Formula	Space group	Case	Method	Result
Eu-Ca compound EuCa6	R-3, no. 148	+1.2% (0001) biaxial strain	r²SCAN	spin polarisation of the electronic states near the Fermi level 14.23 %; maximum atom-resolved spin moment 6.705 μ_B
rubidium vanadium bromide Rb2VBr5	I4mm, no. 107	-2.4% [001] uniaxial strain, lateral dimensions fixed	r²SCAN	spin polarisation of the electronic states near the Fermi level 100 %; maximum atom-resolved spin moment 1.967 μ_B; strain-induced change in total energy 1.183 meV atom⁻¹; uniaxial tensile stress (negative in compression) -0.400 GPa